formula  case  functional  remark  activation free energy at 25 °C (largest rise from the reactants or any earlier minimum, on or off the pathway) [kJ/mol]  log10 of the pseudo-first-order Eyring rate constant per bond in s⁻¹ at 25 °C and 1 mol/L etchant  log10 k$_{Eyring}$ (second order, per bond, k in L mol⁻¹ s⁻¹, dilute limit, 25 °C)
cleavage of the Ge-H bond in GeF$_{3}$-H by aqueous F⁻  3 further explicit waters, etchant at 1 mol/L, associative path  ωB97M-V/SMD//B3LYP-D4  this method missed its lab check; ωB97M-V's barriers for Ge and SiGe are far above those from measured etch rates  96.2  -4.1  0.4